PtLi8 (I4/mmm) (-3.6% equibiaxial strain in (001)) was studied in r²SCAN (remark: doubtful), where its a-axis lattice constant equals 8.355 angstrom, its c-axis length equals 4.250 angstrom and its longest Pt bond length in the first coordination shell equals 2.780 angstrom.